crystal & system & theory & remark & result \\
\hline
bare W(110) & ordered monolayer of the alkyne C8H6 (R-C≡CH → RCC* + ½ H2, R = phenyl), 4.72 molecules per nm², 2 per cell & BEEF-vdW on rev-vdW-DF2 geometries & this kind of calculation missed its lab check; such changes were mostly too negative & work function change upon coating -0.97 eV \\
bare monoclinic HfO2(-111) & ordered monolayer of the carboxylic acid C12H22O2 (R-COOH → RCOO* + H*, R = undec-10-enyl, H* on a surface anion), 2.29 molecules per nm², 1 per cell & r2SCAN+rVV10 on rev-vdW-DF2 geometries & this kind of calculation missed its lab check; such changes were mostly too negative & coating-induced work function change Δφ from the vacuum level shift under flat-band conditions -1.35 eV \\
clean copper (111) surface & ordered monolayer of the thiol C7H8S (R-SH → RS* + ½ H2, R = benzyl), 3.64 × 10¹⁴ molecules/cm², 1 per cell & rev-vdW-DF2 & this kind of calculation missed its lab check; without the metal adatoms that real thiolates bind; such changes were mostly too negative & work function change upon coating -1.10 eV \\
Al$_{2}$O$_{3}$(0001) (α phase, clean surface) & ordered monolayer of the phosphonic acid C6H7O3P (R-PO(OH)2 → RPO3H* + H*, R = phenyl, H* on a surface anion), 3.41 × 10¹⁴ molecules/cm², 2 per cell & optB88-vdW on rev-vdW-DF2 geometries & this kind of calculation missed its lab check; such changes were mostly too negative; protons moved, so the layer isn't quite the equation's product; includes a rearrangement of the surface & coating-induced work function change Δφ from the vacuum level shift under flat-band conditions -0.70 eV \\
clean ruthenium (0001) surface & ordered monolayer of the phosphonic acid C10H6F17O3P (R-PO(OH)2 → RPO3* + H2, R = 1H,1H,2H,2H-perfluorodecyl), 2.65 × 10¹⁴ molecules/cm², 1 per cell & optB88-vdW on rev-vdW-DF2 geometries & this kind of calculation missed its lab check; such changes were mostly too negative; noisy by about 0.05 eV & work function change upon coating 0.75 eV \\
bare monoclinic WO3(001) & ordered monolayer of the carboxylic acid C13H26O2 (R-COOH → RCOO* + H*, R = dodecyl, H* on a surface anion), 1.84 molecules per nm², 1 per cell & r2SCAN+rVV10 on rev-vdW-DF2 geometries & this kind of calculation missed its lab check; such changes were mostly too negative; protons moved, so the layer isn't quite the equation's product & coating-induced work function change Δφ from the vacuum level shift under flat-band conditions -1.30 eV \\
clean molybdenum (110) surface & ordered monolayer of the thiol C10H5F17S (R-SH → RS* + ½ H2, R = 1H,1H,2H,2H-perfluorodecyl), 2.38 × 10¹⁴ molecules/cm², 1 per cell & optB88-vdW on rev-vdW-DF2 geometries & this kind of calculation missed its lab check; such changes were mostly too negative; noisy by about 0.05 eV & work function change upon coating 0.01 eV \\
β-Si$_{3}$N$_{4}$(0001) substrate with 6.0 OH sites/nm² and 6.0 NH sites/nm² & ordered monolayer of the silanetriol C11H26O4Si (O-H* + R-Si(OH)3 → O-Si(OH)2R* + H2O, R = 11-hydroxyundecyl), 4 × 10¹⁴ molecules/cm², 2 per cell & BEEF-vdW on rev-vdW-DF2 geometries & this kind of calculation missed its lab check; such changes were mostly too negative; the silanes aren't cross-linked & coating-induced work function change Δφ from the vacuum level shift under flat-band conditions -0.99 eV \\
bare anatase TiO$_{2}$(101) slab & ordered monolayer of the thiol C8H18S (R-SH → RS* + H*, R = octyl, H* on a surface anion), 2.58 × 10¹⁴ molecules/cm², 1 per cell & BEEF-vdW on rev-vdW-DF2 geometries & this kind of calculation missed its lab check; such changes were mostly too negative; protons moved, so the layer isn't quite the equation's product & coating-induced work function change Δφ from the vacuum level shift under flat-band conditions -1.29 eV \\
bare Au(111) & ordered monolayer of the carboxylic acid C13H26O2 (R-COOH → RCOO* + ½ H2, R = dodecyl), 5.49 molecules per nm², 2 per cell & rev-vdW-DF2 & this kind of calculation missed its lab check; such changes were mostly too negative; without the herringbone reconstruction & work function change upon coating -1.03 eV \\
bare (111) surface of Cu$_{2}$O & ordered monolayer of the carboxylic acid C12H22O2 (R-COOH → RCOO* + H*, R = undec-10-enyl, H* on a surface anion), 4.84 × 10¹⁴ molecules/cm², 3 per cell & r2SCAN+rVV10 on rev-vdW-DF2 geometries & this kind of calculation missed its lab check; such changes were mostly too negative; a non-stoichiometric surface may be more stable; not every molecule is bonded to the surface; protons moved, so the layer isn't quite the equation's product; includes a rearrangement of the surface & coating-induced work function change Δφ from the vacuum level shift under flat-band conditions -0.77 eV \\
clean tantalum (110) surface & ordered monolayer of the thiol C2H6S (R-SH → RS* + ½ H2, R = ethyl), 3.72 × 10¹⁴ molecules/cm², 2 per cell & BEEF-vdW on rev-vdW-DF2 geometries & this kind of calculation missed its lab check; such changes were mostly too negative & work function change upon coating -2.01 eV \\
bare (100) surface of TiN & ordered monolayer of the phosphonic acid C10H6F17O3P (R-PO(OH)2 → RPO3* + H2, R = 1H,1H,2H,2H-perfluorodecyl), 3.2 × 10¹⁴ molecules/cm², 2 per cell & BEEF-vdW on rev-vdW-DF2 geometries & this kind of calculation missed its lab check; such changes were mostly too negative & work function change upon coating 2.93 eV \\
clean cobalt (0001) surface & ordered monolayer of the thiol C8H18S (R-SH → RS* + ½ H2, R = octyl), 5.44 × 10¹⁴ molecules/cm², 2 per cell & r2SCAN+rVV10 on rev-vdW-DF2 geometries & this kind of calculation missed its lab check; such changes were mostly too negative & work function change upon coating -1.75 eV \\
hydroxylated α-quartz SiO$_{2}$(0001) (9.7 geminal silanols/nm²) & ordered monolayer of the aminosilane C15H35NOSi (O-H* + R-SiMe2(NMe2) → O-SiMe2R* + HNMe2, R = 11-hydroxyundecyl), 2.44 × 10¹⁴ molecules/cm², 2 per cell & optB88-vdW on rev-vdW-DF2 geometries & this kind of calculation missed its lab check; such changes were mostly too negative & coating-induced work function change Δφ from the vacuum level shift under flat-band conditions -1.26 eV \\
bare monoclinic ZrO2(-111) & ordered monolayer of the phosphonic acid C18H39O3P (R-PO(OH)2 → RPO3H* + H*, R = octadecyl, H* on a surface anion), 2.25 molecules per nm², 1 per cell & BEEF-vdW on rev-vdW-DF2 geometries & this kind of calculation missed its lab check; such changes were mostly too negative; protons moved, so the layer isn't quite the equation's product & coating-induced work function change Δφ from the vacuum level shift under flat-band conditions -0.97 eV \\